| Compound | System | Theory | Remark | Substrate work function before coating [eV] |
|---|---|---|---|---|
| bare Cu(111) | ordered monolayer of the phosphonic acid C18H39O3P (R-PO(OH)2 → RPO3* + H2, R = octadecyl), 5.21 molecules per nm², 2 per cell | rev-vdW-DF2 | not checked against measurements | 5.08 |
| bare Mo(110) | ordered monolayer of the carboxylic acid C13H10O2 (R-COOH → RCOO* + ½ H2, R = biphenyl-4-yl), 4.09 molecules per nm², 2 per cell | rev-vdW-DF2 | not checked against measurements | 4.84 |